DFT results

## zirconium(0001)/silicon nitride (10−10) (β-silicon nitride type)
r2SCAN+rVV10 results
interfacial distance: 1.79 Å

## Sr(111) on Li2O(111) (antifluorite structure)
r2SCAN+rVV10 results
interfacial distance: 3.06 Å

## ruthenium aluminide (110)/fluorite-type calcium fluoride (111)
r2SCAN+rVV10 results
interfacial distance: 2.13 Å

## Pt3Sn(111)/titanium dioxide (001) (anatase type)
r2SCAN+rVV10 results
interfacial distance: 2.28 Å

## indium(101)/Ti-terminated orthorhombic perovskite-type calcium titanate (010)
r2SCAN+rVV10 results
interfacial distance: 2.45 Å

## V(110) on Mo2N(100) (anti-anatase structure)
r2SCAN+rVV10 results
interfacial distance: 1.35 Å

## Ir(111) on Li2O(110) (antifluorite structure)
r2SCAN+rVV10 results
interfacial distance: 2.40 Å

## osmium(0001)/fluorite-type calcium fluoride (111)
r2SCAN+rVV10 results
interfacial distance: 2.24 Å

## nickel(111)/matlockite-type lanthanum oxybromide (001)
r2SCAN+rVV10 results
interfacial distance: 2.38 Å

## barium(110)/fluorite-type calcium fluoride (110)
r2SCAN+rVV10 results
interfacial distance: 2.33 Å

## tantalum(110)/fluorite-type thorium dioxide (111)
r2SCAN+rVV10 results
interfacial distance: 1.81 Å

## palladium(111)/ilmenite-type magnesium titanate (10−14)
r2SCAN+rVV10 results
interfacial distance: 1.74 Å